Simulation summary

compound & system & functional & remark & phonon frequency at 50% cumulative lattice thermal conductivity [THz] & Λ$_{ph}$ at 50% cumulative κ$_{ph}$ [nm] \\
\hline
c-BP & V_P, charge +1, no free-carrier scattering, 1e20 defects/cm³, 300 K, relaxation-time approximation & r²SCAN + T-matrix and Boltzmann transport & this method missed its lab check on dopants that give free carriers; a lower structure may have been missed; this charge state may not be the stable one & 2.9 & 700 \\